DFT results

| Compound | Theory | Remark | Mean Born charge (S) [e] | Mean Born charge (Sb) [e] | Mean Born charge (Se) [e] |
|---|---|---|---|---|---|
| glassy Sb₂SeS | r2SCAN+rVV10 | a learned potential made the glass | -2.47 | 2.43 | -2.33 |